First-principles data

[r²SCAN+rVV10] BiPd6Ba2Te in No. 12: electronic DOS at the Fermi energy = 0.36 per eV per atom
[r²SCAN] C14 Os2Tm: electronic DOS at the Fermi energy = 0.99 per eV per atom
[r²SCAN] CaAsN in No. 11: electronic DOS at the Fermi energy = 0.020 per eV per atom
[r²SCAN+rVV10] RbTl2NpCl8 in P2/m: electronic DOS at the Fermi energy = 0.16 per eV per atom
[r²SCAN] ordered Hf0.5Zr0.5Ru in No. 123: electronic DOS at the Fermi energy = 0.20 per eV per atom
[r²SCAN] InPd4Ba2Sb3 in No. 115: electronic DOS at the Fermi energy = 0.57 per eV per atom
[r²SCAN] Al2CuCo3Hf2 in No. 156: electronic DOS at the Fermi energy = 0.53 per eV per atom
[r²SCAN] TiInNiSe3 in No. 11: electronic DOS at the Fermi energy = 0.45 per eV per atom